Computed values

| compound | symmetry | system | theory | remark | isotropic hyperfine parameter a for ⁴⁷Ti [MHz] | dipolar hyperfine constant T for ⁴⁷Ti (A∥ = a_iso + 2T) [MHz] |
|---|---|---|---|---|---|---|
| rutile TiO2 | P42/mnm, No. 136 | Fe_{Ti} defect, charge +1, spin 3/2, about C2v symmetry, nucleus: Ti with 6 O at 1.92 to 2.02 Å, 2.94 Å from the atom with the most spin, mean of 2 alike | DD-PBE0 on HSE06 geometries | hardly checked against measurements for such a metal; this charge is never the stable one; the ground state is unsure | -2.87 | -0.46 |